We ran r2SCAN meta-GGA on FePt$_{2}$Pd$_{6}$ (space group C2/m) and found that its E$_{f}$ is -0.11 eV per atom.
When AgAlSe$_{2}$ (space group Ama2) is calculated with MACE-MPA-0 (machine-learned potential), the E$_{f}$ is -0.54 eV per atom.
We ran optB86b-vdW on Ag$_{2}$AlBiO$_{4}$ (space group P2/m) and found that its E$_{f}$ is -1.41 eV per atom.
When BaSrSn$_{4}$ (space group P2/m) is calculated with DFT-LDA (remark: doubtful: it includes the strain energy of another functional's geometry), the E$_{f}$ is -0.65 eV per atom.
We ran HSE06 hybrid DFT on Sb$_{5}$AlN$_{3}$As$_{3}$ (space group P3m1) (remark: doubtful: it includes the strain energy of another functional's geometry) and found that its E$_{f}$ is 0.39 eV per atom.
We ran MACE-MPA-0 (machine-learned potential) on Cs$_{2}$Ge$_{2}$Se$_{5}$ (space group P2$_{1}$/c) and found that its E$_{f}$ is -0.74 eV per atom.
When Ti$_{8}$NiCu$_{3}$ (space group P4/mmm) is calculated with r²SCAN+rVV10, the E$_{f}$ is -0.17 eV per atom.
When V$_{2}$Se$_{3}$ (space group C2/m) is calculated with vdW-DF2 (remark: doubtful: it includes the strain energy of another functional's geometry), the E$_{f}$ is -0.54 eV per atom.
We ran r²SCAN+D3(BJ) on Zr$_{3}$PtS$_{8}$ (space group P$\bar{3}$m1) and found that its E$_{f}$ is -1.52 eV per atom.
We ran AM05 on Zn$_{2}$Sn$_{2}$As$_{3}$P (space group C2) (remark: doubtful: it includes the strain energy of another functional's geometry) and found that its E$_{f}$ is -0.16 eV per atom.
We ran DFT-LDA on Sn$_{4}$Hg$_{4}$Te$_{3}$Se$_{5}$ (space group Cmm2) (remark: doubtful: it includes the strain energy of another functional's geometry) and found that its E$_{f}$ is -0.15 eV per atom.
When BaCu$_{2}$Si (space group Pmmn) is calculated with WC (remark: doubtful: it includes the strain energy of another functional's geometry), the E$_{f}$ is -0.28 eV per atom.
We ran HSE06 hybrid DFT on Cd3S2Se (space group P-4m2) and found that its E$_{f}$ is -0.74 eV per atom.
We ran WC on L10 CoNi (initial space group Cmmm) (remark: doubtful: it includes the strain energy of another functional's geometry) and found that its E$_{f}$ is 0.00 eV per atom.
We ran GGA-PBEsol on Fe$_{5}$Al$_{2}$Si (space group Fmmm) and found that its E$_{f}$ is -0.41 eV per atom.
We ran SCAN+rVV10 on Rb2AgYF6 (space group Fm-3m) and found that its E$_{f}$ is -3.21 eV per atom.
When Ca6IrO (space group P-31m) is calculated with r²SCAN+rVV10, the E$_{f}$ is -0.73 eV per atom.
When Zr4CuAl (space group P4/mmm) is calculated with r²SCAN-L (remark: doubtful: it includes the strain energy of another functional's geometry), the E$_{f}$ is -0.20 eV per atom.
When Ca$_{2}$Ir$_{4}$ZnGe$_{3}$ (space group P$\bar{4}$m2) is calculated with BLYP (remark: doubtful: it includes the strain energy of another functional's geometry), the E$_{f}$ is -0.59 eV per atom.
When Ti$_{4}$CrCN$_{4}$ (space group I4mm) is calculated with r2SCAN meta-GGA (remark: doubtful: it includes the strain energy of another functional's geometry), the E$_{f}$ is -1.56 eV per atom.
When Pb$_{2}$SnZr$_{3}$O$_{9}$ (space group Cmmm) is calculated with MACE-MPA-0 (machine-learned potential), the E$_{f}$ is -2.50 eV per atom.
When WFe5 (space group P-62m) is calculated with PET-OMat-S (machine-learned potential), the E$_{f}$ is 0.11 eV per atom.
When LaLuO$_{3}$ (space group Imma) is calculated with r2SCAN meta-GGA, the E$_{f}$ is -3.80 eV per atom.
When NaAlSe2 (space group I4/mcm) is calculated with PET-MAD-S 1.6 (machine-learned potential), the E$_{f}$ is -1.22 eV per atom.
We ran MS-B86bl on TiMoAs2 (space group Pmc21) (remark: doubtful: it includes the strain energy of another functional's geometry) and found that its E$_{f}$ is -0.62 eV per atom.
We ran MACE-MPA-0 (machine-learned potential) on AgCuSe$_{2}$ (space group P2$_{1}$/c) and found that its E$_{f}$ is -0.06 eV per atom.
When MgGeO3 (space group P4mm) is calculated with SCAN (remark: doubtful: it includes the strain energy of another functional's geometry), the E$_{f}$ is -2.09 eV per atom. Experiment gives MgGeO3 (phase not stated) a formation enthalpy of -1208.3 kJ/mol, or -2.5046 eV/atom (298 K).
When ZrTeSe (space group P1) (ordered P1 structure with 67% unlike-atom pairs) is calculated with HSE06 hybrid DFT (remark: doubtful: it includes the strain energy of another functional's geometry), the E$_{f}$ is -1.15 eV per atom.
We ran optB86b-vdW on Pd$_{5}$Ag$_{2}$Te (space group I4mm) and found that its E$_{f}$ is -0.12 eV per atom.
When Cr$_{2}$Ni$_{21}$B$_{6}$ (space group Fm$\bar{3}$m) is calculated with GGA-PBE, the E$_{f}$ is -0.21 eV per atom.
When ScZnAlSn (space group Pmmm) is calculated with HSE06 hybrid DFT, the E$_{f}$ is -0.38 eV per atom.
We ran r2SCAN meta-GGA on Cu2ZnY2S5 (space group Cm) (remark: doubtful: it includes the strain energy of another functional's geometry) and found that its E$_{f}$ is -1.29 eV per atom.